DFT results

Q: What does HSE06+D3(BJ)//r2SCAN+rVV10 give for one W adatom on the clean monoclinic ZrO₂(-111) surface (unreacted with the surface) (remark: the same calculation in r2SCAN+rVV10 missed its lab check; rests on an intact structure that is metastable against reacting with the surface)?
A: The binding energy against the free atom (positive if bound) is 2.44 eV.

Task: estimate the HSE result for Ga on Mg's site next to Ga on Mg's site in MgO [Fm-3m] (charge +1, spin 1/2, about C2v symmetry, nucleus: O with 2 Ga at 2.03 to 2.27 Å and 4 Mg at 2.05 to 2.21 Å, 2.27 Å from the atom with the most spin, mean of 2 alike) (remark: this charge is never the stable one).
Answer: net p spin on the atom (in its PAW sphere) 0.049 electrons

Task: estimate the r2SCAN+rVV10 result for one adsorbed Fe atom on an Mo(110) substrate (unreacted with the surface) (remark: this method missed its lab check).
Answer: binding energy against the free atom (positive if bound) 4.22 eV

Q: What does HSE06 on r2SCAN geometries give for carbon-doped c-BN (F-43m) (C on 3.12% of N sites, 2.7×10²¹ C atoms per cm³) (periodic doping, neutral charge state, lattice vectors held at pristine r2SCAN values, -43m symmetry at the dopant, SOC off) (remark: not checked against measurements; another form is close in energy, and other methods may prefer it)?
A: The shift on doping of the lowest level into which the valence band edge splits is -0.994 eV, the spectral weight of the lowest level into which the valence band edge splits is 16 %, the shift on doping of the second-lowest level into which the valence band edge splits is 0.461 eV and the spectral weight of the second-lowest level into which the valence band edge splits is 83 %.

Task: estimate the PBEsol on HSE06 geometries result for the C_O–C_O complex in alpha-alumina [R-3c, #167] (charge -1, spin 1/2, about C1 symmetry, nucleus: C with 1 C at 1.59 Å and 4 Al at 1.92 to 2.13 Å, part of the defect, 1.59 Å from the atom with the most spin).
Answer: isotropic ¹³C hyperfine coupling a 0.56 MHz, axial ¹³C hyperfine coupling b (A∥ = a + 2b) 20.2 MHz and net spin on the atom (in its Voronoi cell) 0.194 electrons

Task: estimate the r2SCAN+rVV10 on rescaled r2SCAN geometries result for the V_N–S complex in tantalum nitride [P-6m2, #187] (S coordination: 6 Ta + 8 N, incl. E_f of the N vacancy, μ_S from S₂(g), μ_N from elemental N) (remark: not checked against measurements).
Answer: solution energy (without zero-point energy) 2.29 eV and solution energy (with zero-point energy from r2SCAN) 2.36 eV

Q: What does harmonic transition-state theory on RPBE//rev-vdW-DF2 give for the reaction CH3OH* → CH2OH* + H* on Ir(111) precovered with 1.9 (MeCp) per nm² (1.61 nm² cell)?
A: The log10 of the forward rate constant in s⁻¹ (200 °C) is 0.6, the log10 of the forward rate constant in s⁻¹ (300 °C) is 2.5, the log10 of the forward rate constant in s⁻¹ (400 °C) is 3.8 and the log10 of the backward rate constant in s⁻¹ (300 °C, per site at unit coverages) is 6.7.

Q: What does r²SCAN give for an O atom (neighbours Ga at 1.81 Å (which has 4 O), Ga at 1.85 Å (4 O), Ga at 2.17 Å (4 O); 2.59 Å from the defect) at an O vacancy with one H 2.6 Å away (charge -1; as H on metal; the missing O was bonded to 3 Ga; the metals nearest to the vacant site are Ga at 1.4 Å, Ga at 1.6 Å, Ga at 2.2 Å, Ga at 3.4 Å and Zn at 3.4 Å) in amorphous gallium zinc oxide with an atomic Ga:Zn ratio of 2:1 (remark: such values missed their lab check; a learned potential made the glass; metals trap two of the electrons)?
A: The quadrupole coupling C_Q of ¹⁷O is -5.57 MHz and the field-gradient asymmetry η is 0.84.